Computed values

| formula | space group | method | remark | result |
|---|---|---|---|---|
| V5Co7 | C2/m | PET-OMat-S (machine-learned potential) | without LO-TO splitting | top optical phonon 295 cm-1 |
| YRh₂Al₂ | No. 139 | HSE06 | - | density of states within about 0.2 eV of the Fermi level 0.439 states/eV per atom |